First-principles data

When Ga2Zn2YLa (P3m1) is calculated with r2SCAN, the reflectance at 450 nm is 49 %, the reflectance at 550 nm is 52 %, the reflectance at 633 nm is 56 % and the reflectance at 650 nm is 57 %.

When NiWZr2 (P4/mmm) is calculated with r2SCAN, the reflectance at 450 nm is 53 %, the reflectance at 550 nm is 59 %, the reflectance at 633 nm is 59 % and the reflectance at 650 nm is 59 %.

We ran r2SCAN on LuGa2 (Imma) and found that its reflectance at 450 nm is 57 %, its reflectance at 550 nm is 53 %, its reflectance at 633 nm is 49 % and its reflectance at 650 nm is 50 %.

When Mo5Ta4Zr (P4/mmm) is calculated with r2SCAN, the reflectance at 450 nm is 48 %, the reflectance at 550 nm is 51 %, the reflectance at 633 nm is 54 % and the reflectance at 650 nm is 56 %.

When Sc6C2Se3S (C2/m) is calculated with r2SCAN, the reflectance at 450 nm is 34 %, the reflectance at 550 nm is 35 %, the reflectance at 633 nm is 29 % and the reflectance at 650 nm is 28 %.

We ran r2SCAN on Cu2Mg2Sc3 (Cmmm) and found that its reflectance at 450 nm is 53 %, its reflectance at 550 nm is 57 %, its reflectance at 633 nm is 58 % and its reflectance at 650 nm is 59 %.

When Pt2FeV2 (C2/m) is calculated with r2SCAN, the reflectance at 450 nm is 58 %, the reflectance at 550 nm is 57 %, the reflectance at 633 nm is 59 % and the reflectance at 650 nm is 59 %.

We ran r2SCAN on Pt4PdCa5 (P4/mmm) and found that its reflectance at 450 nm is 60 %, its reflectance at 550 nm is 70 %, its reflectance at 633 nm is 75 % and its reflectance at 650 nm is 75 %.